Computed values

Crystal & Space group & Theory & D(E) averaged from about 0.2 eV below to about 0.2 eV above E$_F$ [states/eV per atom] \\
\hline
W$_2$TaN$_3$ & Cm, #8 & HSE06 & 0.373 \\